DFT results

Crystal	Space group	Case	Theory	Remark	Result
W31N48	P-31m, #162	-	r²SCAN	-	formation energy from the elements -0.5 eV per atom
Li2Tl3AgIn6Se12	Cm, #8	-	HSE06	-	calculated Eg 1.1 eV
Rh2Ge3Te3	R-3	(01-12) surface	r²SCAN	may be polar	surface energy γ 0.9 J m⁻²
Nb4V2Re2H	Imm2, #44	nonmagnetic calculation	r²SCAN	-	volume per atom 15 Å³/atom